DFT results

DD-PBE0 on HSE06 geometries predicts that a vacancy–phosphorus defect pair (VN–PSi) in beta-silicon nitride (charge -3, spin 1/2, on the N site with 3 Si at a mean 1.74 Å, about Cs symmetry, nucleus: N with 2 Si at 1.62 to 1.63 Å, 2.75 Å from the atom with the most spin) (remark: its atoms moved far from the named sites) has a ¹⁴N isotropic hyperfine coupling constant of 46.8 MHz, an axial part b of the ¹⁴N hyperfine interaction (A∥ = a<sub>iso</sub> + 2b) of 5.53 MHz, a ¹⁴N nuclear quadrupole coupling constant of -1.27 MHz and a net spin within the atom's Voronoi cell of 0.125 electrons.